Calculated properties

Task: estimate the PBEsol result for Ba2NiPd3P8 (P-4m2).
Answer: bulk modulus 105 GPa

Task: estimate the LDA result for Rh at the Pt position (site 3 of 3) in Pt₃Al (P4/mbm) (site fraction 1/24).
Answer: density of states within about 0.4 eV of the Fermi level 0.577 states/eV per atom

Task: estimate the PBEsol result for Mg₂Tl (10-10) (P-62m) (thickness t = 7.0 Å).
Answer: work function 3.90 eV

Task: estimate the SevenNet-0+D3(BJ) (machine-learned potential) result for an atomically thin sheet of SnHgSe₂ (R3m) (2L).
Answer: cleavage energy 0.41 J/m²

Q: What does PBEsol give for Nb₃S₅ (P1)?
A: The theoretical gap between filled and empty levels is 0.000 eV.

Q: What does rVV10 give for Br at the S position (site 10 of 10) in Ta₂W₃S₁₀ (P1) (site fraction 1/20)?
A: The density of states within about 0.4 eV of the Fermi level is 0.313 states/eV per atom.

Task: estimate the HSEsol result for LiMoOsAl (110) (F-43m) (thickness t = 6.4 Å).
Answer: theoretical band gap 0.00 eV

Q: What does HSE06 give for the (010) surface of Ga3Al2P4Sb (Cm) (5.9 Å film)?
A: The mean distance to the nearest neighbour is 2.372 Å, the distance between the film's outermost nuclei is 4.867 Å and the shortest distance between two atoms is 2.318 Å.

Q: What does PBEsol give for HfZrZn₂Ga₄ (I4/mmm)?
A: The volume is 16.1 Å³ per atom.

Task: estimate the r2SCAN result for the (001) surface of RhGe (Pnma) (6.5 Å film).
Answer: work function 4.77 eV

Task: estimate the OFR2 result for a neutral missing Si atom (site 2 of 3) in Sr₂Pt₃AuSi₄ (P-4m2) (40 atoms/cell).
Answer: density of states within about 0.4 eV of the Fermi level 0.463 states/eV per atom

Q: What does PBEsol give for a neutral Pd-on-Pt antisite defect in PtPdGe₄ (R-3m) (24 atoms/cell)?
A: The density of states within about 0.4 eV of the Fermi level is 0.414 states/eV per atom.

Q: What does HSE06 give for Pt₂Te (0001) (P6₃/mmc) (thickness t = 8.7 Å)?
A: The work function is 5.08 eV.

Task: estimate the BLYP result for IrCo₄Ag₃ (P3m1).
Answer: net magnetic moment 0.88 μB per atom

Task: estimate the WC result for the (110) surface of TiFe2Rh (F-43m) (8.3 Å film) (remark: doubtful: it includes the strain energy of another functional's geometry).
Answer: surface energy 2.44 J/m²

Task: estimate the r2SCAN result for a neutral C vacancy (5-fold site) in Ti4Zr2C5 (R-3m) (33-atom cell).
Answer: density of states within about 0.4 eV of the Fermi level 0.557 states/eV per atom

Q: What does MACE-MPA-0 (machine-learned potential) give for Mg₂Ni₃In (P6₃/mmc) (remark: without LO-TO splitting)?
A: The highest zone-center phonon frequency is 271 cm⁻¹.

Q: What does HSE06 give for Cu₂HfS₂Se (001) (C2/m) (thickness t = 13.3 Å)?
A: The electron affinity is 3.50 eV.

Task: estimate the PET-OMAD-S (machine-learned potential) result for Ga₃Al₅PAs₇ (Pm).
Answer: bulk modulus 68 GPa

Task: estimate the MACE-MPA-0 (machine-learned potential) result for the (110) surface of L10 FeNi (P4/mmm) (10.5 Å film).
Answer: surface energy 2.58 J/m²

Task: estimate the optB88-vdW result for a neutral missing Te atom (next to 1 Ag and 3 Ga) in AgGaTe₂ (R3m) (vs. pure elements, 28 atoms/cell) (remark: doubtful: it includes the strain energy of another functional's geometry).
Answer: formation energy 1.89 eV

Q: What does PBEsol give for In₂Au₂Sn (010) (P2₁/m) (thickness t = 9.4 Å) (remark: doubtful)?
A: The density of states within about 0.2 eV of the Fermi level is 0.475 states/eV per atom.

Q: What does PBEsol give for NbRuP (010) (Pnma) (thickness t = 5.6 Å)?
A: The surface energy is 2.87 J/m².

Q: What does r2SCAN give for a (100) film of ThPd2Ge2 (about 8 Å thick)?
A: The work function is 4.20 eV.

Q: What does r2SCAN give for Ti₂PtAl₃ (10-10) (P6₃/mmc) (thickness t = 8.9 Å) (remark: doubtful)?
A: The work function is 3.97 eV.

Task: estimate the HSE06 result for Ge at the Cu position in chalcopyrite CuBSe₂ (site fraction 1/10) (remark: doubtful: it includes the strain energy of another functional's geometry).
Answer: substitution energy 3.49 eV

Task: estimate the WC result for PtCoO₂ delafossite.
Answer: density of states within about 0.4 eV of the Fermi level 0.252 states/eV per atom

Task: estimate the r2SCAN result for ZrV₂Ru₃ (110) (P4/mmm) (thickness t = 8.4 Å).
Answer: density of states within about 0.2 eV of the Fermi level 1.042 states/eV per atom

Task: estimate the PBEsol result for Mg₄CuIn (010) (C2/c) (thickness t = 12.4 Å).
Answer: density of states within about 0.2 eV of the Fermi level 0.425 states/eV per atom

Q: What does r2SCAN+SOC give for Y4CuZn2Ga (R-3m) (remark: doubtful: it includes the strain energy of another functional's geometry)?
A: The formation energy is -0.43 eV per atom.

Q: What does PET-OMat-S (machine-learned potential) give for Sc₆NiPt₃Cu₆ (P-6)?
A: The formation energy is -0.56 eV per atom.

Q: What does AM05 give for PtBi₂Se (R-3m)?
A: The density of states within about 0.4 eV of the Fermi level is 0.483 states/eV per atom.